WGe2 (space group I4/mmm, tetragonal), (001) surface plane, 16.4 Å slab
functional: DFT (PBE)
DOS within ~0.2 eV of EF: 0.668 states/eV per atom

Mo2Re (space group Fmmm), (001) surface, 6.6 Å film
functional: DFT-LDA
DOS within ~0.2 eV of EF: 1.232 states/eV per atom

Al2Pt (space group I4/mcm, tetragonal), (100) surface plane, 12.2 Å slab
functional: DFT (PBEsol)
DOS within ~0.2 eV of EF: 0.418 states/eV per atom

Pd2Ni3, (100) film, about 7 Å thick ({211} on the underlying cubic axes), with Pt for the outermost Pd
functional: DFT (PBE)
DOS within ~0.2 eV of EF: 1.690 states/eV per atom
spin polarization around the Fermi energy: -75.62 %
max. atomic spin moment ms: 0.827 Bohr magnetons

NiPtGeSi (space group P2_1/m, monoclinic)
functional: r2SCAN+rVV10
DOS within ~0.2 eV of EF: 0.341 states/eV per atom

Cu, (110) film, about 8 Å thick
functional: DFT-LDA
remark: doubtful
DOS within ~0.2 eV of EF: 0.387 states/eV per atom

Mo2Pt3Pd (space group Pmm2), (110) surface, 6.7 Å film
functional: DFT (PBE)
DOS within ~0.2 eV of EF: 0.825 states/eV per atom

HfC, (001) film, about 12 Å thick, with V for the outermost Hf
functional: DFT (PBE)
remark: doubtful
DOS within ~0.2 eV of EF: 0.246 states/eV per atom

L21 Ru2AlTi, (110) surface plane, 4.3 Å slab
functional: DFT (PBEsol)
DOS within ~0.2 eV of EF: 1.126 states/eV per atom

Al3Ta, (100) slab, around 8 angstroms thick, outermost aluminum swapped out for indium
functional: DFT (PBEsol)
DOS within ~0.2 eV of EF: 0.609 states/eV per atom

FeB-type HfSi (space group Pnma), (100) surface, 13.7 Å film
functional: r2SCAN+rVV10
DOS within ~0.2 eV of EF: 0.453 states/eV per atom

NbW2S6 (space group Cm), sheet, 2 layers
functional: PBE+D3(BJ)
DOS within ~0.2 eV of EF: 0.389 states/eV per atom

TaC (space group F-43m, cubic)
functional: PW91
DOS within ~0.2 eV of EF: 0.356 states/eV per atom
average Fermi velocity: 6.973 10⁵ m/s

SnSrP (space group P4/nmm, tetragonal), (100) surface plane, 6.5 Å slab
functional: DFT (PBEsol)
DOS within ~0.2 eV of EF: 0.253 states/eV per atom

Pb3Si2C (space group I-4m2, tetragonal)
functional: r2SCAN+rVV10
DOS within ~0.2 eV of EF: 0.189 states/eV per atom

MnCuCdAl (space group P4mm), (110) surface, 6.0 Å film
functional: DFT (PBEsol)
DOS within ~0.2 eV of EF: 0.731 states/eV per atom
spin polarization around the Fermi energy: -27.67 %
max. atomic spin moment ms: 3.374 Bohr magnetons

L12 Fe3Pt (space group Pm-3m), (111) surface, 8.5 Å film
functional: DFT (PBEsol)
remark: doubtful
DOS within ~0.2 eV of EF: 1.216 states/eV per atom

CoReB (space group Pnma, orthorhombic), (100) surface plane, 8.3 Å slab
functional: DFT (PBEsol)
DOS within ~0.2 eV of EF: 0.850 states/eV per atom

WNbSe4 (space group C2/m, monoclinic), nanosheet, 2 ML
functional: r2SCAN+rVV10
DOS within ~0.2 eV of EF: 0.497 states/eV per atom

CuAl2-type NiTa2, (101) surface plane, 3.8 Å slab
functional: DFT (PBE)
DOS within ~0.2 eV of EF: 1.264 states/eV per atom

NiPd (space group C2/m, monoclinic), (100) surface plane, 17.1 Å slab
functional: DFT (PBEsol)
DOS within ~0.2 eV of EF: 1.590 states/eV per atom
spin polarization around the Fermi energy: -76.77 %
max. atomic spin moment ms: 0.856 Bohr magnetons

MoAs (space group P6_3/mmc, hexagonal), (11-20) surface plane, 8.3 Å slab
functional: DFT-LDA
DOS within ~0.2 eV of EF: 0.666 states/eV per atom

Ti2ZrHf3N6 (space group C2/m, monoclinic), (100) surface plane, 9.4 Å slab
functional: r2SCAN meta-GGA
DOS within ~0.2 eV of EF: 0.392 states/eV per atom

NiZrSi2 (space group Pmn2_1, orthorhombic), (100) surface plane, 3.9 Å slab
functional: DFT (PBEsol)
remark: doubtful
DOS within ~0.2 eV of EF: 0.452 states/eV per atom

MoGeO4 (space group Cmmm, orthorhombic), (010) surface plane, 13.4 Å slab
functional: AM05
remark: not the ground state
DOS within ~0.2 eV of EF: 0.508 states/eV per atom
spin polarization around the Fermi energy: 22.02 %
max. atomic spin moment ms: 0.940 Bohr magnetons

Sc2SeTe2 (space group R-3m, rhombohedral)
functional: LDA (VWN)
DOS within ~0.2 eV of EF: 0.090 states/eV per atom

AlCu (space group P-6m2), (11-20) surface, 6.9 Å film
functional: DFT-LDA
DOS within ~0.2 eV of EF: 0.352 states/eV per atom

Ni2GeSi (space group Pmn2_1, orthorhombic)
functional: DFT (PBE)
DOS within ~0.2 eV of EF: 0.311 states/eV per atom

Cu2AgNi (space group I-4m2, tetragonal), (100) surface plane, 3.7 Å slab
functional: DFT (PBEsol)
DOS within ~0.2 eV of EF: 0.655 states/eV per atom

hcp Ni, (0001) surface plane, 4.0 Å slab
functional: r2SCAN meta-GGA
remark: doubtful: the cells may be in different spin or electronic states, so their differences needn't come from the stated change
DOS within ~0.2 eV of EF: 1.211 states/eV per atom
spin polarization around the Fermi energy: -75.58 %
max. atomic spin moment ms: 0.749 Bohr magnetons

rock-salt YSb (space group Fm-3m), (110) surface, 10.8 Å film
functional: DFT (PBEsol)
DOS within ~0.2 eV of EF: 0.337 states/eV per atom

CdAg2Li (space group P4/mmm, tetragonal), (110) surface plane, 9.1 Å slab
functional: DFT (PBEsol)
DOS within ~0.2 eV of EF: 0.388 states/eV per atom